Simulation summary

Q: What does r2SCAN ΔSCF give for a Ga atom (neighbours O at 1.80, 1.86 and 1.88 Å; H at 1.65 Å; nearest metal Zn at 2.99 Å; 1.65 Å from the defect) at an O vacancy holding one H (charge +1; as H on metal; the missing O was bonded to 2 Ga and 1 Zn; nearest metals Ga at 1.7 Å, Ga at 1.8 Å, Zn at 3.4 Å, Ga at 3.9 Å and In at 3.9 Å) in low-density a-InGaZnO₄ (ρ = 5.24 g/cm³) (remark: not checked against measurements; a learned potential made the glass; without the cell's charged background, about 0.2 eV higher per unit of positive charge)?
A: The Ga 2p core-level shift (CLS) from the mean Ga binding energy in the pristine film is 0.17 eV.